DFT results

In3NAsSb [P3m1], -1% uniaxial strain along [1-100] by HSE → calculated Eg 0.00 eV
lithium copper gallium selenide LiCuGa2Se4 [I-42m], +1% uniaxial strain along [100], other dimensions held by DSH → calculated Eg 2.09 eV